Compound  Symmetry  Method  Remark  Energy of mixing from Sc3Ga2N5 and Sc3Al2N5 in the I4/mmm structure [meV/atom]
ordered Sc0.6Al0.2Ga0.2N  No. 63  r2SCANh  doubtful: it includes the strain energy of another functional's geometry  -1.063